[DFT (PBEsol)] Cd1 Se1 Te1 Zn1 [#1], neutral Te vacancy defect (site 1 of 4), 32-atom cell, chemical potentials of the pure elements: formation energy = 2.7 eV
[r2SCAN+D4] Sr2LuBiO6 [P21/c]: heat of formation = -2.7 eV atom⁻¹
[DFT (PBEsol)] Al1 In1 N2 [#160], As at the N position (next to 1 Al and 3 In), 1 out of 16: ΔE_sub = 3.8 eV
[HSE06 hybrid DFT] Lu3 N12 W4 Y1 [#5]: volumetric mass density = 8.312 g/cm^3, average distance from each atom to its closest neighbor = 1.909 angstrom, lattice parameter a = 11.15 angstrom, unit-cell edge length b = 9.489 angstrom, cell parameter along the c axis = 6.223 angstrom, β angle of the conventional unit cell = 113.0 degrees
[HSE12s] MgGaAs [C2], (100) surface, 3.7 Å film: IP = 4.5 eV
[r2SCAN meta-GGA] CdZnS2 [Pmm2], neutral O interstitial, 24-atom cell: largest host-atom relaxation distance = 0.426 angstrom
[PBEsol+DMFT] NbO (niobium monoxide) [#221], Cu at the Nb position, 1 out of 12: largest persistent d-electron local moment in the paramagnet = 0.144 μB, maximum equal-time d-shell moment = 1.583 μB
[rev-vdW-DF2] NbW4S10 [Cm], sheet, 2 layers: calculated Eg = 0.0 eV
[rSCAN] Cs1 H2 K1 Pd1 [#107], neutral K-on-Cs antisite, 25-atom cell, chemical potentials of the pure elements (remark: doubtful: it includes the strain energy of another functional's geometry): formation energy = -0.1 eV
[PET-OMat-S (machine-learned potential)] Mn3 Mo1 Ti2 [#123], (110) face, 6.2 Å thick film: specific surface energy = 2.5 J m⁻²
[PET-OMAD-S (machine-learned potential)] CdCN2 [I-42d], (110) surface, 10.3 Å film: specific surface energy = 0.3 J m⁻²
[MVS] Al1 Ga2 Hf1 Ni1 Ru2 Ti2 [#38]: density of electronic states g(E) within roughly 0.4 eV on either side of the Fermi level = 0.571 states/eV per atom
[r2SCAN meta-GGA] Tl2HgSnSe4 [I-42m]: lattice parameter a = 8.148 angstrom, cell parameter along the c axis = 6.988 angstrom [experiment: a = 8.041, c = 6.885 Å (tetragonal)]
[HSE06 hybrid DFT] Cu1 La1 Mg1 Zn1 [#216], (110) face, 7.3 Å thick film: density of electronic states g(E) within roughly 0.2 eV on either side of the Fermi level = 0.701 states/eV per atom
[r2SCAN meta-GGA] Co6 Fe2 Sc3 Zr5 [#5]: density of electronic states g(E) within roughly 0.4 eV on either side of the Fermi level = 0.523 states/eV per atom, spin polarisation of the electronic states near the Fermi level = 16.48 %, largest on-site spin moment = 1.279 μB, excess enthalpy over a mechanical mixture of I4/mmm Sc4FeCo3 and I4/mmm Zr4FeCo3 = -47.00 meV per atom
[HSE06 hybrid DFT] PtNiAl2, (110) film, about 8 Å thick (remark: doubtful): density of electronic states g(E) within roughly 0.2 eV on either side of the Fermi level = 0.306 states/eV per atom